| formula | case | method | remark | result |
|---|---|---|---|---|
| formation of CH3COOH and Ge(OH)(SiH3)2(OGeH3) from CH3C(O)OOH and Ge(OH)(GeH3)(SiH3)2 in aqueous solution | pure water as a continuum only, non-dissociated solutes at 1 mol/L | PBE0-D3(BJ)/SMD//B3LYP-D4 | checked against only a few measurements | Gibbs energy of reaction at 25 °C -343.3 kJ/mol |
| the aqueous reaction CH3C(O)OOH + Si(OH)3(AsH2) → CH3COOH + Si(OH)3(OAsH2) | undissociated molecules at 1 mol/L in pure water, no explicit solvent | DLPNO-CCSD(T)/CBS//B3LYP-D4 plus ωB97M-V/SMD solvation | checked against only a few measurements | Gibbs energy of reaction at 25 °C -403.8 kJ/mol |
| the aqueous reaction Si(OH)3(NHBH2) + H2O → BH2(NH2) + Si(OH)4 | undissociated molecules at 1 mol/L in pure water, no explicit solvent | ωB97M-V/SMD//B3LYP-D4 | checked against only a few measurements | Gibbs energy of reaction at 25 °C -57.4 kJ/mol; electronic energy of reaction -45.7 kJ/mol |
| aqueous reaction CH3C(O)OOH + H14OSi9 (SMILES O[Si]12[SiH2][SiH]3[SiH2][SiH]([SiH2][SiH]1[SiH2]3)[SiH2]2) → CH3COOH + H14O2Si9 (SMILES O[Si]12O[SiH]3[SiH2][SiH]([SiH2][SiH]([SiH2]3)[SiH2]1)[SiH2]2) | pure water as a continuum only, non-dissociated solutes at 1 mol/L | LC-ωPBE-D3(BJ)/SMD//B3LYP-D4 | checked against only a few measurements | Gibbs energy of reaction at 25 °C -502.8 kJ/mol |
| formation of HF and SiH(OH)(SiH3)2 from SiHF(SiH3)2 and H2O in aqueous solution | pure water as a continuum only, non-dissociated solutes at 1 mol/L | r²SCAN-D4/SMD//B3LYP-D4 | checked against only a few measurements; the continuum hydrates HF too weakly | Gibbs energy of reaction at 25 °C 32.1 kJ/mol |